Calculations on a neutral O vacancy defect in SnGe₂O₆ in C2/c with HSE06 yield a vacancy-induced change in total magnetic moment of 0.00 Bohr magnetons.
Calculations on a neutral O vacancy in Ca3Ru2O7 in Cmc21 with r²SCAN+U yield a vacancy-induced change in total magnetic moment of 0.00 Bohr magnetons.
Calculations on a neutral N vacancy defect in scandium titanium nitride ScTi₄N₆ in C2/m with r²SCAN yield a vacancy-induced change in total magnetic moment of 0.00 Bohr magnetons.
With r²SCAN+rVV10, we obtain for a neutral Hg vacancy defect in mercury beryllium selenide HgBeSe₂ in I-42d a vacancy-induced change in total magnetic moment of 0.00 Bohr magnetons.
Calculations on a neutral W vacancy defect in calcium manganese tungsten oxide Ca₂MnWO₆ in P2₁/c with r²SCAN+U yield a vacancy-induced change in total magnetic moment of 0.00 Bohr magnetons.
With r²SCAN+rVV10, we obtain for a neutral Hg vacancy defect in ordered HgTe₀.₅S₀.₅ in I-42d a vacancy-induced change in total magnetic moment of 0.00 Bohr magnetons.
With r²SCAN+rVV10, we obtain for a neutral Te vacancy defect in CuBaSiTe₃ in Pc a vacancy-induced change in total magnetic moment of 0.00 Bohr magnetons.
With r²SCAN, we obtain for a neutral Sr vacancy in SrZnO2 in Pnma a vacancy-induced change in total magnetic moment of 0.18 Bohr magnetons.
With r²SCAN+rVV10, we obtain for a neutral Ag vacancy defect in CdAg₂GeSe₄ in I-4 a vacancy-induced change in total magnetic moment of 0.00 Bohr magnetons.
With LDA, we obtain for a neutral Pt vacancy defect in RuPt₇ intermetallic in Fm-3m a vacancy-induced change in total magnetic moment of 0.00 Bohr magnetons.
With LDA, we obtain for a neutral Al vacancy defect in AlCr₂C MAX phase in P6₃/mmc a vacancy-induced change in total magnetic moment of 0.00 Bohr magnetons.
Calculations on a neutral O vacancy defect in strontium ruthenium oxide Sr₂Ru₃O₈ in C2/m with r²SCAN yield a vacancy-induced change in total magnetic moment of 0.00 Bohr magnetons.